First-principles data

Task: estimate the PET-OMAD-S (machine-learned potential) result for MgCa$_2$Li (space group Fm$\bar{3}$m).
Answer: V/N 30.4 A^3/atom

Q: What does PBE give for Au$_2$Li (space group P$\bar{3}$m1) (remark: doubtful)?
A: The V/N is 16.8 A^3/atom.

Task: estimate the PBEsol result for PdCoSi4 (space group R-3m) (at 16 GPa).
Answer: V/N 12.9 A^3/atom

Task: estimate the r2SCAN+rVV10 result for Sn4PtSe10 (space group P-3m1) (+1% uniaxial strain along [11-20]).
Answer: V/N 25.4 A^3/atom

Q: What does PBEsol give for AgAu$_7$Ni$_5$Sb$_3$ (space group Amm2)?
A: The V/N is 16.1 A^3/atom.

Task: estimate the PBEsol result for TiTaSi$_2$ (space group R$\bar{3}$m) (-1% biaxial strain in the (0001) plane).
Answer: V/N 16.2 A^3/atom

Q: What does PET-OMat-S (machine-learned potential) give for FeCoTe2 (space group Imm2) (+1.2% biaxial strain in the (001) plane)?
A: The V/N is 18.5 A^3/atom.

Q: What does PBE+D3 give for CuAu-ordered GaAs$_{0.5}$Sb$_{0.5}$ (space group P$\bar{4}$m2)?
A: The V/N is 26.4 A^3/atom.